Simulation summary

When a C atom (in C11H19O2; bonded to 4 C; one of 2 alike) of reacted 2,2,6,6-tetramethyl-3,5-heptanedione (enol) (split into C11H19O2 (on Hf) and H (on O)) on hydroxyl-covered monoclinic HfO$_2$(-111) with OH densities of 2.3 nm⁻² (terminal) and 2.3 nm⁻² (bridging) (θ = 0.57 nm⁻²) is calculated with r²SCAN ΔSCF on r²SCAN+rVV10 geometries (remark: not checked against measurements; other products may be lower), the core-level C 1s binding-energy shift (relative to C bonded to 4 C in gaseous Hthd, a mean over 2 such atoms) is -0.31 eV, the initial-state part of the C 1s shift (relative to C bonded to 4 C in gaseous Hthd, a mean over 2 such atoms) is 0.63 eV and the final-state (screening) part of the C 1s shift (relative to C bonded to 4 C in gaseous Hthd, a mean over 2 such atoms) is -0.94 eV.